LAK on r2SCAN geometries gives an O atom (bonded to 4 In; 3.26 Å from the defect) at an O vacancy (charge +2; the missing O was bonded to 3 In; nearest metals In at 2.1 Å, In at 2.2 Å, In at 2.5 Å, In at 3.4 Å and In at 3.8 Å) in amorphous In2O3 (remark: such values missed their lab check; a learned potential made the glass) a NQCC C_Q for ¹⁷O of -2.28 MHz.
DFT (PBEsol) gives the band of the antisymmetric W-F stretch of F bonded to W (the lower in wavenumber of 2 such; one mode per cell) at the reacting site after the step O-SiMe3* + WF6 → O-WF5* + SiMe3F (earlier: SiMe3(NMe2) binds at O-H and loses NMe2 as HNMe2) on α-cristobalite SiO2(101) with 4.9 single silanols per nm² (1.6 nm² cell) (remark: the product may have lower forms) a bond length averaged over the stretching bonds of 1.884 Å.
DFT (r2SCAN) predicts that a-La₂O₃/a-HfO₂ interface with a nearby oxygen vacancy (0.4 Å from interface 2 in a-HfO₂, coordinated by 3 Hf and 1 La) (remark: one site in one model; not converged with the cell's size; the same calculation in HSE06 missed its lab check) has an effective correlation energy U_eff at charge state 0 of 0.62 eV and an effective correlation energy U_eff at charge state -1 of 0.21 eV.
HISS + transition-state theory with r2SCAN prefactors gives the V_O+H complex in a-InYO with In:Y = 5:1 (averaged over sites) (remark: a learned potential made the glass; not checked against measurements; in r2SCAN it would probably ionise first at some sites) a log10(k/s⁻¹) for the lowest-barrier M–H → hydroxyl conversion at 100 °C, q = +1 of -3.7, a log10(k/s⁻¹) for the lowest-barrier M–H → hydroxyl conversion at 250 °C, q = +1 of 1.1 and a log10(k/s⁻¹) for the lowest-barrier M–H → hydroxyl conversion at 400 °C, q = +1 of 3.8.
LAK on r2SCAN geometries predicts that an O atom (neighbours Zn at 1.96 Å (which has 4 O), Zn at 2.02 Å (4 O), Zn at 2.08 Å (3 O), In at 2.26 Å (6 O); 2.35 Å from the defect) at an O vacancy (charge 0; the missing O was bonded to 4 Zn; nearest metals Zn at 1.6 Å, Zn at 1.6 Å, Zn at 1.7 Å, Zn at 2.1 Å and Ga at 3.5 Å) in amorphous multicomponent oxide with In, Ga and Zn cations in a mole ratio of 5:1:6 (remark: such values missed their lab check; a learned potential made the glass) has a NQCC C_Q for ¹⁷O of -1.50 MHz and an electric field gradient asymmetry parameter of 0.55.
r2SCAN+rVV10 gives the short-circuited HfN(111)/Pca2_1-HfO₂(001)/HfN(111) heterostructure with each electrode terminated by its N plane (tFE = 8 cation layers, B1-HfN strained to the FE lattice, abrupt monodomain model, P vs. cubic fluorite) (remark: not checked against measurements) a bulk-averaged out-of-plane polar cation–anion offset Δz_bulk of 0.29 Å.
r2SCAN on HSE06 geometries gives Au on Ge's site in rutile GeO2 (P42/mnm) (charge -1, spin 1, about D2h symmetry, nucleus: O with 2 Ge at 1.82 to 1.84 Å and 1 Au at 2.08 Å, 2.08 Å from the atom with the most spin, mean of 4 alike) a CQ(¹⁷O) of 8.14 MHz and a local spin population from Voronoi analysis of 0.154 electrons.
r2SCAN with half a core hole predicts that an O atom (neighbours Zn at 1.94 Å (which has 5 O), Zn at 1.95 Å (4 O), Zn at 1.98 Å (4 O), Ga at 2.24 Å (5 O)) in amorphous multicomponent oxide with In, Ga and Zn cations in a mole ratio of 2:1:3 (melt-quench model no. 5, without defects, 1 eV smearing, energy calibration from the experimental ZnO peak position) (remark: not checked against measurements; a learned potential made the glass) has an oxygen K-edge photoabsorption cross section at peak 1 of 2 of 1.44 Mb and an O K-edge XAS intensity at the top of peak 2 of 2 (as a cross section) of 0.65 Mb.
DFT (PBEsol) gives Mn diffusion along the coincidence interface of Cu(001) with TiN(001) (13:9 heterointerface supercell, azimuthal angle 33.7°, misfit strain of 1.5% and 1.5% accommodated in TiN) (remark: the same calculation in r2SCAN missed its lab check; an idealized interface) a segregation energy, E_seg, with respect to the most stable bulk site in Cu (negative for attraction) of -0.53 eV.
r2SCAN+rVV10 predicts that the etch step (*C)3CH + CF3(g) → (*C)3C• + CHF3(g) (CF3• taking H) on diamond(111), with one H on each top C atom (0.88 nm² cell) (remark: this method missed its lab check on barriers; semilocal DFT tends to lower or remove radicals' barriers) has an activation energy Ea with respect to the adsorbed reactant state of 0.18 eV, an energy of the transition state with respect to the infinitely separated reactants of -0.02 eV, a reverse barrier height measured from the adsorbed product state of 0.53 eV and an overall energy barrier (largest increase from any state to a subsequent one, including desorption) of 0.30 eV.
r2SCAN with semicore states gives an O atom (bonded to 2 In and 1 Ga at 2.02 to 2.18 Å) in amorphous multicomponent oxide with In, Ga and Zn cations in a mole ratio of 10:1:1 (pristine structure from quench run 6) (remark: such values missed their lab check; a learned potential made the glass) a NQCC C_Q for ¹⁷O of 4.69 MHz.
r2SCAN+rVV10 gives a wurtzite Al₀.₈₆B₀.₁₄N(0001) film sandwiched between two Mo(111) electrodes under short-circuit boundary conditions (film thickness: 8 cation planes, alloy order: zigzag minority-cation chains, electrodes: bcc Mo strained to the film, interfaces: abrupt, single domain) (remark: not checked against measurements) an out-of-plane polarization ratio P_mid-film/P_bulk of 99 %.
rev-vdW-DF2 gives an ordered monolayer of the amine C6H7N (R-NH2 → RNH2*, R = phenyl) on bare Ti(0001) (3.37 molecules per nm², 1 per cell) (remark: this kind of calculation missed its lab check; r2SCAN+rVV10's magnetism here may be an artefact; such tilts were far too large; a ring has leant over, and binds through its carbons; without spin, though the layer may be magnetic) a polar angle of the tail axis measured from the substrate normal of 92 °.
HSE06-D3(BJ)//r2SCAN+rVV10 predicts that the etch step (*Ge)(*GeH)2Ge(CH3) + HF(g) → (*Ge)(*GeH)GeF(CH3) + *GeH2 (HF breaking the Ge-Ge chain bond) on (110)-oriented germanium in which every top surface atom carries one H atom (simulation cell of 1.36 nm²) (remark: its k-points omit Γ, so the gap may be too wide) has a theoretical pre-reaction bandgap of the thin slab with surface states of 2.47 eV, a slab HOMO energy vs. vacuum before the reaction step of -5.03 eV, a lowest unoccupied level of the slab relative to the vacuum level before reaction of -2.57 eV, a theoretical band gap of the thin slab at the transition state, including surface states of 2.31 eV and a theoretical post-reaction thin-slab bandgap (products adsorbed, surface states included) of 2.42 eV.
r2SCAN-D4/SMD//B3LYP-D4 with 12 explicit outer waters gives [Fe(C₆H₅O₂)(H₂O)₄]⁺(aq) = [Fe(C₆H₄O₂)(H₂O)₄](aq) + H⁺(aq) (ligand, in any protonation state: catecholate) (remark: the same calculation in ωB97M-V/SMD missed its lab check; the method's mean absolute error on like measurements is 2.6 log units) a −log₁₀ Ka (T = 25 °C) of 2.4.
r2SCAN+rVV10 gives wurtzite AlN with Mg on 12.5% of the cation sites and Hf on 12.5% of the cation sites, with the dopants filling whole columns along c (stress-free, Al36Mg6Hf6N48 cell, uniform polarization reversal through the layered hexagonal structure) a mean anion displacement between the two polarization states, relative to the cations of 1.083 Å and an effective charge per anion over the polarization reversal path of -2.96 e.
LAK on r2SCAN geometries gives an O atom (bonded to 2 Ga and 1 Zn at 1.88 to 1.94 Å) in non-crystalline Ga-Zn oxide of metal composition Ga:Zn = 2:1 (pristine structure from quench run 6) (remark: such values missed their lab check; a learned potential made the glass) a NQCC C_Q for ¹⁷O of 5.91 MHz.
HSE06+D3(BJ)//r2SCAN+rVV10 predicts that Mo_6 supported on adsorbate-free hexagonal-phase La₂O₃(0001) (before reaction with the surface) (remark: the same calculation in r2SCAN+rVV10 missed its lab check; the flat form isn't level) has an energy of the heaped or upright form relative to the flat-lying form of 0.15 eV.
HSE06 on r2SCAN geometries gives an O atom (bonded to 3 Ga; 3.39 Å from the defect) at an O vacancy (charge 0; the missing O was bonded to 3 Ga; nearest metals Ga at 1.6 Å, Ga at 1.6 Å, Ga at 2.7 Å, Ga at 3.1 Å and Ga at 3.6 Å) in glassy Ga₂O₃ (remark: such values missed their lab check; a learned potential made the glass) a NQCC C_Q for ¹⁷O of 6.45 MHz.
DFT (r2SCAN) gives an O atom (bonded to 1 In and 2 Ga; 2.80 Å from the defect) at an O vacancy with one H 3.4 Å away (charge -1; as H on metal; the missing O was bonded to 2 In, 1 Ga and 1 Zn; the metals nearest to the vacant site are In at 1.9 Å, In at 1.9 Å, In at 2.5 Å, Zn at 2.5 Å and Ga at 3.3 Å) in amorphous multicomponent oxide with In, Ga and Zn cations in a mole ratio of 3:1:1 (remark: such values missed their lab check; a learned potential made the glass; metals trap two of the electrons, and in HSE06 such forms are almost never as stable as charge +1) a NQCC C_Q for ¹⁷O of 4.63 MHz and an electric field gradient asymmetry parameter of 0.44.
DFT (r2SCAN) gives an O–H defect pair (O(N)–Hᵢ) in beta-Si₃N₄ (N site surrounded by 3 Si atoms averaging 1.74 Å away, m_tot(q = -2) = 0 μB, m_tot(q = -3) = 1 μB, q = -2 not in its ground-state configuration) (remark: it has rearranged away from the named sites; one charge is never the lowest (negative U); the pair isn't bound at some charges; from an extrapolated curve; such barriers missed their lab check, and real ones can be far lower) a Marcus activation energy for electron capture by the defect in charge state -2 of 0.23 eV.
rev-vdW-DF2 gives RuF₄* → RuF₃* + F* on Al/Ru-terminated RuAl(110) (remark: this method missed its lab check) an activation barrier relative to the adsorbed reactant of 0.47 eV.
DFT (r2SCAN) predicts that an O atom (bonded to 2 In and 1 Ga; 3.29 Å from the defect) at an O vacancy (charge 0; the missing O was bonded to 4 In; nearest metals In at 1.6 Å, In at 2.2 Å, In at 2.2 Å, In at 2.6 Å and In at 3.6 Å) in non-crystalline In-Ga oxide of metal composition In:Ga = 2:1 (remark: not checked against measurements; a learned potential made the glass; with the core hole its sign may differ) has a ΔEB(O 1s, initial state) with respect to the pristine-film O average of -0.38 eV and an initial-state ΔBE(O 1s) vs. the same atom without the defect of -0.12 eV.
RPBE//rev-vdW-DF2 predicts that the reaction Rh(Me-amd)(CO)2* → Rh(CH3NC(CH3)NCH2)(CO)2* + H* on Rh(111) precovered with 6.4 CH3 per nm² (1.57 nm² cell, Me-amd: N,N'-dimethylacetamidinate) has an activation barrier relative to the adsorbed reactant of 1.42 eV and a difference in gas-referenced transition-state energy between the covered and clean surfaces (covered − clean) of 1.99 eV.
DFT (r2SCAN) predicts that the N interstitial (Nᵢ) in Ni₂Al₃ intermetallic (No. 164) (other low-energy N site, coordination shell 4 Al + 1 Ni, distance to nearest ideal Ni position 1.58 Å) (remark: rough, from a coarse k-mesh) has a relaxation volume ΔV_rel of 7.1 Å3.
transition-state theory on r2SCAN+rVV10 gives the reaction SiCl4 → SiCl3* + Cl* (dissociative adsorption) on bare Cu(111) (0.88 nm² cell) (remark: this method missed its lab check on barriers) a log10 of the gas-surface reaction rate in s⁻¹ per free site at a reactant gas pressure of 1 Torr and 100 °C of -2.3, a log10 of the gas-surface reaction rate in s⁻¹ per free site at a reactant gas pressure of 1 Torr and 200 °C of -1.3, a log10 of the gas-surface reaction rate in s⁻¹ per free site at a reactant gas pressure of 1 Torr and 300 °C of -0.6, a log10 of the gas-surface reaction rate in s⁻¹ per free site at a reactant gas pressure of 1 Torr and 400 °C of -0.1, a log10 of the rate constant in s⁻¹ from the adsorbed state at 100 °C of 2.7 and a log10 of the rate constant in s⁻¹ from the adsorbed state at 200 °C of 4.9.
DFT (r2SCAN) predicts that an extra Ir atom in organosilicate glass (SiCOH), CH₂ bridge fraction 25% (charge state +2, averaged over the lowest-energy site in each cell) (remark: this method missed its lab check; the glass is a bond-switching model; an electronic state is unsure) has a nearest-neighbour distance from Ir of 1.87 Å.
r2SCAN+rVV10 predicts that a single Na adatom on a bare TiO₂ anatase (101) slab (remark: this method missed its lab check on metal adatoms) has an adatom adsorption energy E_ads (gas-phase atom as zero, negative if bound) of -2.700 eV.
DFT (r2SCAN) gives nickel on the silicon sublattice at the Si-core Lomer dislocation in SiC (No. 216) (Burgers vector 1/2⟨110⟩, line along ⟨110⟩, glide plane (001), core structure: 5/7 ring, one defect per 12.3 Å of line) (remark: the crystal between the cell's cores is strongly sheared) a distance between nickel and its closest atom in the bulk, charge -1 of 1.98 Å, a Lowdin charge of Ni, bulk defect in charge state -1 of 1.12 e and a local magnetic moment of Ni in the bulk host, charge state -1 (Hirshfeld partitioning) of 1.56 μB.
DFT (r2SCAN) predicts that monoclinic (P21/c) HfO2 with Sr on 3.12% of the cation sites, compensating vacancies on 1.56% of the O sites and uncompensated vacancies on 3.12% of the O sites (stress-free, one quasi-random Hf31SrO61 cell) (remark: not checked against measurements) has a theoretical band gap (counting any defect levels) of 1.20 eV.
DD-PBE0 on HSE06 geometries predicts that a Sn–Ni defect pair (Sn(Si)–Niᵢ) in Si (charge +1, spin 1/2, about Cs symmetry, nucleus: Si with 4 Si at 2.36 Å, 5.9 Å from the atom with the most spin, mean of 2 alike) (remark: sensitive to the k-mesh) has a local spin population from Voronoi analysis of 0.017 electrons.
r2SCAN on HSE06 geometries gives a Mg–Zr defect pair (Mg(Al)–Zr(Al)) in aluminum nitride AlN (charge +1, spin 1/2, about Cs symmetry, nucleus: Al with 4 N at 1.89 to 1.90 Å, 2.85 Å from the atom with the most spin) an e²qQ/h of ²⁷Al of 1.37 MHz and a local spin population from Voronoi analysis of -0.004 electrons.